Li8N2Te [I41md], tellurium-site arsenic, substitution level 1/4 / DD-r2SCANH / computed E_LUMO − E_HOMO: 0.000 eV / largest atomic spin magnetic moment: 0.187 Bohr magnetons
ordered Sn0.25Si0.25Ge0.5 [P3m1], germanium-site bismuth (site 2 of 8), substitution level 1/24 / MS1 / computed E_LUMO − E_HOMO: 0.000 eV
MnPt3O6 [Cmmm], neutral vacant oxygen site (3-fold site), supercell of 30 atoms / r2SCAN+rVV10 (remark: not the ground state; doubtful: the moment doesn't fit the electron count, so bands are partly filled on this k-mesh) / computed E_LUMO − E_HOMO: 0.000 eV
double perovskite Ba2MgUO6, magnesium-site lead, substitution level 1/4 / DSH / computed E_LUMO − E_HOMO: 3.283 eV
AgInTe2 [I-42d], silver-site molybdenum, substitution level 1/8 / r2SCAN+rVV10 / computed E_LUMO − E_HOMO: 0.000 eV
MgSc2Se4 spinel, neutral vacant scandium site, supercell of 28 atoms / DFT (r2SCAN) / computed E_LUMO − E_HOMO: 0.000 eV
HfCoP [Pnma] / HISS / computed E_LUMO − E_HOMO: 0.000 eV
ordered NbAs0.5P0.5 [P1] / hybrid DFT (HSE06) / computed E_LUMO − E_HOMO: 0.039 eV
Zr2Sn3S5Se5 [P3m1], I substituting for Se (site 5 of 5), 1 in 15 / rVV10 / computed E_LUMO − E_HOMO: 0.000 eV
As2Se5 [Fdd2], P substituting for Se (next to 1 As and 1 Se), 1 in 20 / M08-SO / computed E_LUMO − E_HOMO: 3.516 eV
In6GaPAs6 [P1], neutral gallium antisite on the arsenic site (site 3 of 6), supercell of 42 atoms / SOGGA11 / computed E_LUMO − E_HOMO: 0.000 eV
KRbU2O6 [Fm-3m] / hybrid DFT (HSE06) / computed E_LUMO − E_HOMO: 3.445 eV / largest atomic spin magnetic moment: 1.068 Bohr magnetons
Ga3As2Sb [P21] / PBEsol+D3(BJ) / computed E_LUMO − E_HOMO: 0.015 eV
VNb4O12 [P1], neutral O vacancy (site 12 of 12), 34-atom cell / HISS / computed E_LUMO − E_HOMO: 2.299 eV / net spin magnetic moment per cell: 4 Bohr magnetons / largest atomic spin magnetic moment: 1.536 Bohr magnetons
Ba2Sr7 [P-31m] / hybrid DFT (HSE06) (remark: doubtful) / computed E_LUMO − E_HOMO: 0.017 eV
Cs2OsO2F4 [I4/mmm] / DD-PBE0 / computed E_LUMO − E_HOMO: 5.691 eV